crystal  symmetry  theory  result
RaPbF6  R-3  r²SCAN  hole eff. mass (ab plane) 5.8 m₀; c-axis hole mass m_h,c 23 m₀
C12H16CdK2N12O16  C2/m  r2SCAN+rVV10  m* of holes at 11° from the normal to (100) 9.0 m₀; b-axis hole effective mass 45 m₀; m_h* (11° from c) 47 m₀
C20H11ClN2O3  P-1  r2SCAN+rVV10  hole band mass in a direction inclined at 18° to [100] 8.2 m₀; m_h* (12° from c) 19 m₀
C10H11Cl2N3Pd  P-1  r2SCAN+rVV10  m_h* (19° from c) 4.2 m₀; m* of holes at 21° from the normal to (100) 5.3 m₀
NiF4  C2/m  r2SCAN+U+rVV10  b-axis hole effective mass 5.3 m₀; hole effective mass along the a axis 5.5 m₀
YTaPt2Sn2  Pmn2_1  r²SCAN  hole effective mass along the a axis 0.44 m₀; c-axis hole mass m_h,c 0.94 m₀; b-axis hole effective mass 14 m₀
KAgCdSe2  Cmme  r2SCAN+rVV10  b-axis hole effective mass 0.36 m₀; hole effective mass along the a axis 1.4 m₀; c-axis hole mass m_h,c 2.1 m₀
GdCuOSe  P4/nmm  r²SCAN  hole eff. mass (ab plane) 0.63 m₀; c-axis hole mass m_h,c 3.1 m₀
KCa2Cd2Sb3  Pnma  r2SCAN+rVV10  b-axis hole effective mass 0.33 m₀; hole effective mass along the a axis 0.53 m₀; c-axis hole mass m_h,c 0.74 m₀
wurtzite manganese selenide  -  r²SCAN  hole eff. mass (ab plane) 0.99 m₀; c-axis hole mass m_h,c 7.7 m₀
Tl2HCl3  P-1  r2SCAN+rVV10  b-axis hole effective mass 0.59 m₀; m* of holes at 24° from the normal to (100) 2.8 m₀; effective hole mass 4° away from the [10−1] direction 14 m₀
BeAl2B28  P1  r²SCAN  hole effective mass m_h* at 2° from [010] 0.56 m₀; m* of holes at 26° from the normal to (100) 0.59 m₀; [10−1] hole mass 3.3 m₀
Ca2InGaSe5  Cmc21  r2SCAN+rVV10  c-axis hole mass m_h,c 0.65 m₀; hole effective mass along the a axis 2.1 m₀; b-axis hole effective mass 4.2 m₀
BaSrInWO6  C2/c  r2SCAN+U  m* of holes at 3° from the normal to (100) 4.3 m₀; b-axis hole effective mass 11 m₀; m_h* (3° from c) 15 m₀
Bi2Ge2O7  C2/m  r²SCAN  m* of holes at 19° from the normal to (100) 0.89 m₀; b-axis hole effective mass 1.1 m₀; m_h* (19° from c) 5.3 m₀
Na2CoFeF8  Cmmm  r2SCAN+U  hole effective mass along the a axis 1.9 m₀; c-axis hole mass m_h,c 11 m₀
NaMgPSO3·9H2O  P21  r2SCAN+rVV10  hole band mass in a direction inclined at 2° to [100] 3.9 m₀; b-axis hole effective mass 9.6 m₀; hole effective mass at 2° from the normal to the ab plane 25 m₀
SrCa2IrO6  P2_1/c  r²SCAN  m_h* (7° from c) 4.3 m₀; b-axis hole effective mass 5.6 m₀; m* of holes at 7° from the normal to (100) 12 m₀
C14H8Br2N2O2Re  P-1  r2SCAN+rVV10  m* of holes at 25° from the normal to (100) 11 m₀; [1−1−1] hole mass 18 m₀
C11H24N2O4  P1  r2SCAN+rVV10  hole effective mass m_h* at 3° from [010] 1.9 m₀; m* of holes at 11° from the normal to (100) 13 m₀
Bi2CuTaO6  P2_1/c  r²SCAN  b-axis hole effective mass 1.2 m₀; hole band mass in a direction inclined at 8° to [100] 1.6 m₀; hole effective mass at 8° from the normal to the ab plane 3.0 m₀
Eu3GdV4O16  C222  r²SCAN  b-axis hole effective mass 8.8 m₀; hole effective mass along the a axis 11 m₀; c-axis hole mass m_h,c 22 m₀
CaAl2TiO6  C2/c  r²SCAN  m_h* (8° from c) 6.0 m₀; m* of holes at 8° from the normal to (100) 11 m₀; b-axis hole effective mass 27 m₀
RbAgTiCl6  P312  r2SCAN+rVV10  hole eff. mass (ab plane) 7.8 m₀; c-axis hole mass m_h,c 30 m₀
K7BaY2B15O30  R32  r²SCAN  hole eff. mass (ab plane) 6.1 m₀; c-axis hole mass m_h,c 5.5 m₀
novgorodovaite (Ca2(C2O4)Cl2·2H2O)  -  r²SCAN  b-axis hole effective mass 2.5 m₀; m* of holes at 8° from the normal to (100) 13 m₀; m_h* (8° from c) 18 m₀
Ba2In2Se5  Pbca  r2SCAN+rVV10  c-axis hole mass m_h,c 0.50 m₀; hole effective mass along the a axis 1.7 m₀; b-axis hole effective mass 2.3 m₀
KBe2B2O4(BO3)  Pmn2_1  r²SCAN  hole effective mass along the a axis 9.8 m₀
RaTlBi  P3m1  r2SCAN+rVV10  hole eff. mass (ab plane) 0.43 m₀; c-axis hole mass m_h,c 0.40 m₀
V2MoSe4S2  P3m1  r2SCAN+rVV10  hole eff. mass (ab plane) 1.1 m₀; c-axis hole mass m_h,c 4.2 m₀
RbNaRe2O8  C2/m  r²SCAN  effective hole mass 2° away from the [101] direction 3.4 m₀; b-axis hole effective mass 6.3 m₀; effective hole mass 19° away from the [10−1] direction 6.8 m₀
FeC6H2O4N2·2H2O  P-1  r2SCAN+rVV10  m_h* (4° from c) 2.8 m₀; hole band mass in a direction inclined at 10° to [100] 22 m₀